DFT results

r2SCAN meta-GGA gives an O atom (bonded to 2 In and 2 Zn at 1.97 to 2.34 Å) in amorphous indium zinc oxide with an atomic In:Zn ratio of 1:2 (quenched sample no. 7, free of defects) (remark: such values missed their lab check; a learned potential made the glass; the sign means little, as η is near 1) an electric quadrupole coupling constant C_Q of the O-17 nucleus of 2.13 MHz and an EFG asymmetry parameter η of 0.95. r2SCAN meta-GGA predicts that an O atom (bonded to 4 Zn; 2.66 Å from the defect) at interstitial H (charge -1; as H on metal; nearest metals Zn at 1.6 Å, Zn at 1.7 Å, Zn at 2.3 Å, Zn at 2.5 Å and Ga at 2.9 Å) in amorphous gallium zinc oxide with an atomic Ga:Zn ratio of 1:2 (remark: such values missed their lab check; a learned potential made the glass; usually not the lowest form at this charge) has an electric quadrupole coupling constant C_Q of the O-17 nucleus of 3.20 MHz and an EFG asymmetry parameter η of 0.75. r2SCAN meta-GGA predicts that an O atom (bonded to 3 Ga and 1 Zn at 1.88 to 2.18 Å) in amorphous gallium zinc oxide with an atomic Ga:Zn ratio of 2:1 (quenched sample no. 5, free of defects) (remark: such values missed their lab check; a learned potential made the glass) has an electric quadrupole coupling constant C_Q of the O-17 nucleus of -2.69 MHz and an EFG asymmetry parameter η of 0.50. r2SCAN meta-GGA gives an O atom (bonded to 1 In and 2 Ga; 2.81 Å from the defect) at interstitial H (charge +1; as a hydroxyl; nearest metals Ga at 2.4 Å, In at 2.5 Å, Zn at 2.6 Å, Zn at 2.7 Å and In at 3.2 Å) in a-In–Ga–Zn–O with cation ratio In:Ga:Zn = 2:1:3 (remark: such values missed their lab check; a learned potential made the glass; includes a lasting rearrangement of the glass) an electric quadrupole coupling constant C_Q of the O-17 nucleus of 5.07 MHz and an EFG asymmetry parameter η of 0.26. HSE06 on r²SCAN geometries gives an O atom (bonded to 1 In and 2 Ga; 3.89 Å from the defect) at interstitial H (charge +1; as a hydroxyl; nearest metals In at 2.7 Å, In at 2.7 Å, In at 2.8 Å, Ga at 3.0 Å and Ga at 3.4 Å) in amorphous In-Ga oxide (In:Ga = 1:1) (remark: such values missed their lab check; a learned potential made the glass) an electric quadrupole coupling constant C_Q of the O-17 nucleus of 5.28 MHz. HSE06 on r²SCAN geometries predicts that an O atom (bonded to 2 In and 1 Ga; 3.62 Å from the defect) at an O vacancy (charge 0; the missing O was bonded to 3 In; nearest metals In at 1.9 Å, In at 1.9 Å, In at 2.5 Å, In at 3.0 Å and Ga at 3.4 Å) in amorphous In-Ga-Zn oxide (In:Ga:Zn = 3:2:1) (remark: such values missed their lab check; a learned potential made the glass) has an electric quadrupole coupling constant C_Q of the O-17 nucleus of 5.67 MHz. LAK on r²SCAN geometries predicts that an O atom (bonded to 2 In and 1 Zn; to 2 In and 2 Zn without the defect; 3.46 Å from the defect) at interstitial H (charge +1; as a hydroxyl; nearest metals Zn at 2.4 Å, In at 2.6 Å, In at 2.8 Å, In at 2.8 Å and In at 3.4 Å) in amorphous In-Zn oxide (In:Zn = 2:1) (remark: such values missed their lab check; a learned potential made the glass; includes a lasting rearrangement of the glass) has an electric quadrupole coupling constant C_Q of the O-17 nucleus of 4.45 MHz. r2SCAN meta-GGA predicts that an O atom (bonded to 2 In and 2 Zn; 3.87 Å from the defect) at an O vacancy with one H 3.4 Å away (charge -1; as H on metal; the missing O was bonded to 3 In and 1 Zn; the metals nearest to the vacant site are Zn at 1.6 Å, In at 1.9 Å, In at 1.9 Å, In at 2.8 Å and In at 3.4 Å) in amorphous In-Zn oxide (In:Zn = 1:1) (remark: such values missed their lab check; a learned potential made the glass; it may ionize in a larger cell; metals trap two of the electrons, and in HSE06 such forms are almost never as stable as charge +1) has an electric quadrupole coupling constant C_Q of the O-17 nucleus of 3.92 MHz and an EFG asymmetry parameter η of 0.25.